First-principles data

r²SCAN predicts that La3AgZn3 [No. 44] has an average Bader volume per La atom of 26.5 Å^3, an average Bader volume per Ag atom of 25.6 Å^3 and an average Bader volume per Zn atom of 24.3 Å^3.

r2SCAN+U gives PbYPuO6 [No. 163] an average Bader volume per Pb atom of 22.4 Å^3, an average Bader volume per Y atom of 13.1 Å^3, an average Bader volume per Pu atom of 13.2 Å^3 and an average Bader volume per O atom of 16.0 Å^3.

r2SCAN+U+rVV10 gives Rb2CrCl3F [No. 71] an average Bader volume per Rb atom of 26.4 Å^3, an average Bader volume per Cr atom of 11.1 Å^3, an average Bader volume per Cl atom of 31.5 Å^3 and an average Bader volume per F atom of 15.1 Å^3.

r²SCAN gives NbNiAl [Amm2] an average Bader volume per Nb atom of 16.0 Å^3, an average Bader volume per Ni atom of 16.7 Å^3 and an average Bader volume per Al atom of 9.6 Å^3.

r²SCAN predicts that Ca4HfN4 [No. 2] has an average Bader volume per Ca atom of 13.6 Å^3, an average Bader volume per Hf atom of 13.6 Å^3 and an average Bader volume per N atom of 20.7 Å^3.

r²SCAN gives ScRh2In [No. 225] an average Bader volume per Sc atom of 9.8 Å^3, an average Bader volume per Rh atom of 19.8 Å^3 and an average Bader volume per In atom of 15.9 Å^3.

r²SCAN gives LiBi3S5 [No. 12] an average Bader volume per Li atom of 4.0 Å^3, an average Bader volume per Bi atom of 22.6 Å^3 and an average Bader volume per S atom of 29.6 Å^3.

r²SCAN predicts that Ni6RhCu [No. 69] has an average Bader volume per Ni atom of 10.7 Å^3, an average Bader volume per Rh atom of 14.5 Å^3 and an average Bader volume per Cu atom of 10.6 Å^3.

r²SCAN predicts that WCoRu2 [No. 123] has an average Bader volume per W atom of 13.3 Å^3, an average Bader volume per Co atom of 10.8 Å^3 and an average Bader volume per Ru atom of 14.5 Å^3.

r2SCAN+rVV10 predicts that CaHg2Br6 [C2/c] has an average Bader volume per Ca atom of 13.8 Å^3, an average Bader volume per Hg atom of 26.0 Å^3 and an average Bader volume per Br atom of 37.5 Å^3.

r²SCAN gives Y2FeAu [No. 123] an average Bader volume per Y atom of 16.3 Å^3, an average Bader volume per Fe atom of 25.7 Å^3 and an average Bader volume per Au atom of 29.9 Å^3.

r²SCAN predicts that Sr2Pt4AlGe3 [No. 115] has an average Bader volume per Sr atom of 17.5 Å^3, an average Bader volume per Pt atom of 25.9 Å^3, an average Bader volume per Al atom of 7.8 Å^3 and an average Bader volume per Ge atom of 16.5 Å^3.

r²SCAN gives La4Ir7Ge6 [No. 229] an average Bader volume per La atom of 18.6 Å^3, an average Bader volume per Ir atom of 20.8 Å^3 and an average Bader volume per Ge atom of 16.5 Å^3.

r²SCAN gives BaCm(CO3)2F [No. 166] an average Bader volume per Ba atom of 23.5 Å^3, a mean Bader volume per curium atom of 16.0 Å^3, an average Bader volume per C atom of 3.0 Å^3, an average Bader volume per O atom of 13.1 Å^3 and an average Bader volume per F atom of 14.8 Å^3.

r²SCAN gives La2NiGa8 [P4/mmm] an average Bader volume per La atom of 21.1 Å^3, an average Bader volume per Ni atom of 14.9 Å^3 and an average Bader volume per Ga atom of 20.2 Å^3.

r²SCAN predicts that perovskite LiNiH3 has an average Bader volume per Li atom of 3.4 Å^3, an average Bader volume per Ni atom of 12.2 Å^3 and an average Bader volume per H atom of 5.9 Å^3.

r²SCAN gives Rb3LaF7 [No. 8] an average Bader volume per Rb atom of 26.3 Å^3, an average Bader volume per La atom of 18.9 Å^3 and an average Bader volume per F atom of 17.7 Å^3.

r²SCAN predicts that Ta3Rh4Cu [No. 51] has an average Bader volume per Ta atom of 13.3 Å^3, an average Bader volume per Rh atom of 16.9 Å^3 and an average Bader volume per Cu atom of 11.8 Å^3.

r²SCAN gives LaHfAu2Ga2 [P-6m2] an average Bader volume per La atom of 23.3 Å^3, an average Bader volume per Hf atom of 14.5 Å^3, an average Bader volume per Au atom of 25.6 Å^3 and an average Bader volume per Ga atom of 18.3 Å^3.

r2SCAN+rVV10 predicts that PtIBr3 [No. 9] has an average Bader volume per Pt atom of 16.7 Å^3, an average Bader volume per I atom of 40.0 Å^3 and an average Bader volume per Br atom of 30.6 Å^3.

r²SCAN predicts that PrRh2P2 [No. 129] has an average Bader volume per Pr atom of 18.4 Å^3, an average Bader volume per Rh atom of 16.8 Å^3 and an average Bader volume per P atom of 15.7 Å^3.

r²SCAN predicts that Y2Pt6P [No. 166] has an average Bader volume per Y atom of 13.6 Å^3, an average Bader volume per Pt atom of 19.7 Å^3 and an average Bader volume per P atom of 11.7 Å^3.

r²SCAN predicts that La3Pt3Ga8 [C2/m] has an average Bader volume per La atom of 21.0 Å^3, an average Bader volume per Pt atom of 24.8 Å^3 and an average Bader volume per Ga atom of 17.1 Å^3.

r²SCAN gives MgAu2Ga3 [No. 71] an average Bader volume per Mg atom of 6.3 Å^3, an average Bader volume per Au atom of 26.5 Å^3 and an average Bader volume per Ga atom of 16.6 Å^3.

r²SCAN predicts that ZnNiCr4S8 [No. 216] has an average Bader volume per Zn atom of 13.1 Å^3, an average Bader volume per Ni atom of 13.3 Å^3, an average Bader volume per Cr atom of 9.5 Å^3 and an average Bader volume per S atom of 22.6 Å^3.

r²SCAN gives Hf4SiAs [No. 124] an average Bader volume per Hf atom of 17.8 Å^3, an average Bader volume per Si atom of 20.5 Å^3 and an average Bader volume per As atom of 20.9 Å^3.

r²SCAN predicts that Mg3Ag3Sn [P63/m] has an average Bader volume per Mg atom of 7.0 Å^3, an average Bader volume per Ag atom of 24.2 Å^3 and an average Bader volume per Sn atom of 42.7 Å^3.

r2SCAN+rVV10 predicts that C12H18CuN4O4 [No. 4] has an average Bader volume per N atom of 11.9 Å^3, an average Bader volume per H atom of 5.1 Å^3, an average Bader volume per Cu atom of 10.7 Å^3, an average Bader volume per C atom of 8.5 Å^3 and an average Bader volume per O atom of 18.5 Å^3.

r2SCAN+rVV10 predicts that PbCdI4 [No. 12] has an average Bader volume per Pb atom of 26.4 Å^3, an average Bader volume per Cd atom of 19.1 Å^3 and an average Bader volume per I atom of 47.3 Å^3.

r2SCAN+rVV10 gives ordered Cs0.25K0.75I [No. 13] an average Bader volume per Cs atom of 40.5 Å^3, an average Bader volume per K atom of 23.6 Å^3 and an average Bader volume per I atom of 63.9 Å^3.

r2SCAN+U+rVV10 predicts that K3Mn2Cl9 [C2/c] has an average Bader volume per K atom of 21.8 Å^3, an average Bader volume per Mn atom of 9.6 Å^3 and an average Bader volume per Cl atom of 30.4 Å^3.

r²SCAN predicts that La2Ni4ZnP3 [No. 115] has an average Bader volume per La atom of 19.4 Å^3, an average Bader volume per Ni atom of 12.7 Å^3, an average Bader volume per Zn atom of 13.1 Å^3 and an average Bader volume per P atom of 17.7 Å^3.